Calculated properties

## gallium mononitride, Sc–Zn defect pair (Sc_{Ga}–Zn_{Ga}), charge 0, spin 1/2, about Cs symmetry, nucleus: Ga with 4 N at 1.93 to 1.96 Å, 1.95 Å from the atom with the most spin, mean of 2 alike
DFT-HSE06 results
remark: the isotropic part lacks core polarization
principal ⁶⁹Ga hyperfine value (smallest in size): -84.7 MHz
principal ⁶⁹Ga hyperfine value (middle in size): -89.5 MHz
principal ⁶⁹Ga hyperfine value (largest in size): -90.1 MHz